Computed values

Compound  Symmetry  Functional  Volume [Å³ per atom]
FeBi2F8  C2/m  PBEsol  14.4
Cs3RbSe12  P1  PET-OMat-S (machine-learned potential)  38.1
TaMoC2  P4/mmm  MS-B86bl  10.7
LaYRuPd  F-43m  r2SCAN+SOC  21.9
ZnMoN2  P63/mmc  r2SCAN+rVV10  9.7
V2FeGa  Ama2  PBEsol  12.2
Cu5In  P-62m  r2SCAN+D3(BJ)-ATM  12.9
NaLiO2  P63/mmc  PBEsol  10.2